HSE06 gives BeMgGe2P4 (I-4) (-2% (110) biaxial strain) (remark: without LO-TO splitting) an ω_max(Γ) of 555 cm-1. PBEsol gives Li2HgSe (Fm-3m) a shear modulus (VRH average) of 13.08 GPa, an E_VRH of 35.17 GPa, an elastic constant C11 of 89.54 GPa, an elastic constant C12 of 11.65 GPa, an elastic constant C44 of 4.96 GPa and an isotropic Poisson ratio (VRH) of 0.344. PBEsol+D3(BJ) predicts that SnGaAlI6 (R3) (remark: doubtful: it includes the strain energy of another functional's geometry) has a mixing energy relative to Ga2SnI6 and Al2SnI6 in the R3 structure of -10.51 meV/atom. GW (G0W0@PBEsol) gives orthorhombic YLaO3 (+2.4% (001) biaxial strain) a computed band gap of 7.22 eV. PBEsol gives AgPdSc2 (Fm-3m) a V/N of 18.3 A^3/atom. PBEsol gives Al3Ga5P8 (P3m1) a computed direct gap E_g,dir of 1.487 eV. PBEsol predicts that Zn2HgMgTe4 (P3m1) (-1% (0001) biaxial strain) has an E_strained − E_unstrained of 1.569 meV/atom and an average in-plane stress (σ_xx + σ_yy)/2 (tensile > 0) of -0.824 GPa. PBEsol predicts that PdKRbBr2Cl2 (P2/m) (remark: doubtful) has a hole effective mass (harmonic mean over directions) of 2.888 m₀. LDA predicts that In3HfN4 (Pm-3m) has a ΔH_f of -0.59 eV atom⁻¹. PET-MAD-S 1.6 (machine-learned potential) gives LaSn2 (P-3m1) (on the lattice of SrSn2) a lowest zone-centre optic mode frequency (negative when imaginary) of 61.11 cm-1. HISS gives CdCu2SiSeTe3 (Cm) (remark: without LO-TO splitting) an ω_max(Γ) of 402 cm-1. PBEsol predicts that BiGaSSe3 (P1) (remark: doubtful) has a static dielectric constant κ of 13.5. PBEsol predicts that Rb2KNaPt2C4 (Cm) (remark: doubtful) has an average high-frequency dielectric constant of 8.901 and a long-wavelength index of refraction (isotropic average) of 2.983. SOGGA predicts that NiFe2W (P4/mmm) (under 2.5 GPa pressure) (remark: without LO-TO splitting) has an ω_max(Γ) of 280 cm-1. PBEsol predicts that Co3MnTb2Si4 (C222) has an average distance from Co to its 4 nearest neighbors of 2.251 Å. SevenNet-0 (machine-learned potential) predicts that AgLaSeS (P3m1) has a ΔH_f of -1.33 eV atom⁻¹. r2SCAN predicts that Al2AgAuTi2 (P-6m2) has a V/N of 16.3 A^3/atom. AM05 predicts that Cu2MgGeTe4 (I-42m) (under 8 GPa pressure) has a computed band gap of 0.28 eV. r2SCAN predicts that gamma-P3N5 (Imm2) (at 16 GPa) has a longest N bond length in the first coordination shell of 1.718 Å and a volume strain ε_V of -9.486 %. mBEEF predicts that Zn3Ca2SrBa6 (Cmm2) (+3% (001) biaxial strain) has an electronic DOS in a window of about ±0.4 eV centered on the Fermi energy of 1.172 states/eV per atom. PET-OMAD-S (machine-learned potential) predicts that Cd2BaN2 (P-3m1) has a V/N of 17.5 A^3/atom. rVV10 predicts that Nb3SeTe8 (C2/m) (+1.12% [100]/[010] shear strain) has an electronic DOS in a window of about ±0.4 eV centered on the Fermi energy of 0.725 states/eV per atom, an E_strained − E_unstrained of 0.111 meV/atom and a τ_shear of 0.111 GPa. r²SCAN+D3(BJ) predicts that Si3GeO8 (Pmmm) has a lowest zone-centre optic mode frequency (negative when imaginary) of 205.1 cm-1, an average high-frequency dielectric constant of 3.409 and a long-wavelength index of refraction (isotropic average) of 1.846. HSE06 gives Sc5LuN6 (P-3m1) a V/N of 11.7 A^3/atom.